We ran PBEsol on HSE06 geometries on Fe on Hf's site in HfZrO4 in Pc (polar orthorhombic phase, Hf and Zr in alternate (001) planes, charge +1, spin 5/2, about C1 symmetry, nucleus: Fe with 6 O at 1.86 to 2.16 Å, part of the defect and with the most spin) (remark: a lower, rearranged state exists; not a gapped ground state in this method) and found that its spin density integrated over the atom's Voronoi cell is 3.245 electrons. We ran DFT-PBEsol on Br diffusion in bulk fcc Rh (remark: the same calculation in r2SCAN missed its lab check) and found that its Br_Rh–V_Rh pair migration barrier is 2.26 eV.